Computed values

Po in Pm-3m, (111) surface, 11.4 Å film by HSE12s (remark: doubtful: it includes the strain energy of another functional's geometry) → surface energy σ 0.3 J/m2